First-principles data

Formula	Symmetry	System	Method	Remark	Result
a-InGaZnO₄	-	O atom (neighbours Zn at 1.91 Å (which has 4 O), In at 2.09 Å (5 O), In at 2.18 Å (6 O), In at 2.27 Å (6 O)), defect-free quenched configuration #4, spectral broadening 1 eV, measured ZnO peak used as the energy calibration standard	LAK with a full core hole on r²SCAN geometries	not checked against measurements; a learned potential made the glass	peak cross-section of the O K-edge absorption (1st of 3 peaks) 1.29 Mb; peak cross-section of the O K-edge absorption (2nd of 3 peaks) 0.75 Mb; peak cross-section of the O K-edge absorption (3rd of 3 peaks) 0.68 Mb
wurtzite-structure AlN containing 16.7 at.% calcium and 16.7 at.% silicon relative to total cations	-	(0001) film, 0% biaxial strain, one Al₃₂Ca₈Si₈N₄₈ SQS, single-domain	r2SCAN	the same calculation in r2SCAN+rVV10 missed its lab check	piezoelectric constant d33,f of a clamped film (along its normal) 2.95 pm/V
adsorbate-free Ir(111)	-	F atom (bonded to C; one of 6 alike) of intact adsorbed hexafluorobutadiene, adsorption density 0.98 nm⁻²	r²SCAN ΔSCF on r²SCAN+rVV10 geometries	its lab check passed, but had no case like this	core-level F 1s binding energy (from the Fermi level, calibrated to one measured line) 685.17 eV
CdTe	F4̄3m	γ-line for a rigid shift of 1/6[112̄] on the (111) plane, glide set, free-hole concentration of 10×10²⁰ cm⁻³	LDA on r²SCAN geometries	not checked against measurements	unstable stacking fault energy (relaxed only along the normal) 526 mJ/m²; fault energy after the whole slip (relaxed only along the normal) 15.4 mJ/m²
the gas-phase reaction RuCp(allyl)(CO) → RuCp(CO) + allyl	-	-	CCSD(T)//PBE0-D3(BJ)	not checked against measurements; the program warned about an electronic state	bond dissociation enthalpy at 298 K 379.8 kJ/mol
CaMgSi₂O₆ (amorphous)	-	reaction Si-O + H2O → Si-OH + H-O of one molecule with one Si-O bond, single typical site, bond length 1.59 Å, target Si coordination: 4 O, leaving O coordination: 1 Si and 2 Ca, angles to the bond at O: 129°, 130°	r²SCAN+rVV10	a learned potential made the glass; the attacked bond doesn't fully break	computed gap of the cell at Γ (in the product) 4.69 eV
the aqueous cleavage of the Si-O bond of Si(CH2SiH3)(OH)2-OSiH3 (a cluster model of a low-k film or a silane's monolayer) by acid hydrolysis with H3O⁺	-	3 further explicit waters, etchant at 1 mol/L, associative path	PBE0-D3(BJ)/SMD//B3LYP-D4	this method missed its lab check; probably too high, as the hydronium must stay beside the bond	Gibbs energy barrier at 25 °C (largest rise from the reactants or any minimum reached first) 100.2 kJ/mol; log10 of the Eyring rate per bond in s⁻¹ (25 °C, 1 mol/L of etchant) -4.8
clean CoSi₂(111) surface with Si–Co–Si trilayer termination	-	S atom (bonded to H and C, and to Co of the surface) of intact adsorbed BuSH, adsorption density 0.91 nm⁻²	PBEsol ΔSCF on r²SCAN+rVV10 geometries	its lab check passed, but had no case like this	core-level S 2p3/2 binding energy (from the Fermi level, calibrated to one measured line) 163.54 eV
amorphous SiOCN containing 11 atomic percent hydrogen (modeled as Si₄₀O₄₀N₁₈C₁₀H₁₄)	-	reaction Si-O + HF → Si-F + H-O of one molecule with one Si-O bond, single typical site: bond length 1.62 Å, Si under attack with 3 O and 1 N neighbors, departing O with 2 Si neighbors and a bond angle of 120°	r²SCAN on r²SCAN+rVV10 geometries	barely checked against measurements; the glass is a bond-switching model; probably about 0.2 eV too low, to judge by coupled cluster on molecules; the attacked bond doesn't fully break; a higher saddle may lie on the way	transition-state energy (relative to the free gas and the empty glass) 1.22 eV; activation barrier (from the molecule's lowest state beside the bond) 1.59 eV
InAs	-	Y substitutional on In (Y_In), zero net charge	r2SCAN	-	distance from Y to As (the 4 nearest As) 2.76 Å
the gas-phase dissociation AlCl3(C2H4)⁻ → AlCl3⁻ + C2H4	-	-	ωB97M-V//ωB97X-D3(BJ)	not checked against measurements	dissociation energy at 0 K 1.13 eV
monoclinic HfO₂	P2₁/c	Te substitutional on O (Te_O), 4-coordinate O site, mean O–Hf bond length 2.20 Å, spin-only moments 0 μB (charge +4) and 1 μB (charge +3)	r²SCAN + one-dimensional multiphonon theory with HSE06 coupling	it has rearranged away from the named sites; one charge is never the lowest (negative U); an unsure charge correction; the host also self-traps holes; the repulsion is overstated; such values missed their lab check badly, and real capture can be far faster	direct multiphonon capture cross-section at 300 K (hole capture at charge +3) 9.1e-24 cm²